Simulation summary

migration of tantalum in the plane of the coincidence interface between Ir(111) and the Ti-terminated (111) face of TiN, surface cell ratio 16:13, misorientation 13.9°, ε1 = 0.8% and ε2 = 0.8% in TiN by PBEsol (remark: the same calculation in r2SCAN missed its lab check; an idealized interface; metastable, as the host can rebuild around the defect) -> migration energy of the substitutional tantalum–iridium vacancy complex along [-101] 2.92 eV, migration energy of the substitutional tantalum–iridium vacancy complex along [1-21] 2.92 eV